{"formula": "clean m-ZrO2(-111)", "case": "reaction Zr(acnac)2* + Hacnac(g) → Zr(acnac)3* + H* (on O) (acnac = 4-iminopent-2-en-2-olate) at a top Zr atom (originally bonded to 6 O), surface unit cell of 1.33 nm²", "xc": "ωB97M-V//r²SCAN+rVV10", "remark": "not checked against measurements; a state may be metastable; crowded by its periodic images; the last uptake includes an O atom's return to its site", "ligand-uptake reaction energy [eV]": -0.85}